Computed values

According to r²SCAN+D3(BJ)-ATM, hexagonal BaCdBO3F in P-6 has a static dielectric constant of 13.

According to PET-MAD-S 1.6 (machine-learned potential), orthorhombic Ti2InB2 in Cmmm has an E_form of -0.7 eV atom⁻¹.

At the rev-vdW-DF2 level, cubic LiScNiSi in F-43m (+1.2% (001) biaxial strain) (remark: without LO-TO splitting) shows a maximum zone-center phonon frequency (no LO-TO splitting) of 443 cm⁻¹.

At the DFT-r2SCAN level, delafossite AgAlO2 in R-3m shows a static dielectric constant of 10.

According to DFT-PBEsol, Li2PbSe3 in Imm2 has a CBM effective mass of 0.27 m_0.

At the rMS-RPBEl level, tetragonal ordered Mg0.75Cd0.25O in P4/mmm shows a volume of 11 Å³ per atom.

At the DFT (LDA) level, trigonal PtNiCuAl3 in P3m1 shows an E_form of -0.7 eV atom⁻¹.

According to SevenNet-0 (machine-learned potential), rhombohedral Zr3TeSe2 in R32 has a bulk elastic modulus of 106 GPa.

At the DFT-PBEsol level, tetragonal ordered ThNBr0.25Cl0.75 in I4mm shows a relative permittivity εr (electronic contribution, averaged over directions) of 6.264, a polarization-averaged long-wavelength refractive index of 2.503 and a Δn (ne − no) of -0.174.

At the PET-OMat-S (machine-learned potential) level, trigonal HfTi5C6 in P-3m1 (remark: without LO-TO splitting) shows a maximum zone-center phonon frequency (no LO-TO splitting) of 703 cm⁻¹.

According to DFT (LDA), orthorhombic SrAuZn2Sn in Imm2 has an electronic density of states near the Fermi level (within about 0.2 eV) of 0.427 states/eV per atom.

At the r²SCAN+D3(BJ) level, monoclinic BiRhCl6 in C2 (fixed BiRhBr6 cell) (remark: without LO-TO splitting) shows a maximum zone-center phonon frequency (no LO-TO splitting) of 299 cm⁻¹.

At the DFT-PBEsol level, hexagonal MgBe3O4 in P63mc shows a volume of 8 Å³ per atom.

According to DFT-HSE06, orthorhombic NbRuIrCo in Pmmm (-1.6% (001) biaxial strain) has a computed Eg of 0.0 eV.

At the PBEsol+U level, orthorhombic CaEuPdPtGe6 in Amm2 shows a net magnetic moment μ of 0.7 Bohr magnetons per atom.

At the DFT-r2SCAN level, orthorhombic Ni2PdO4 in Cmmm (remark: not the ground state) shows a mean nearest-neighbour (NN) distance of palladium for a coordination number of 6 of 1.995 Å.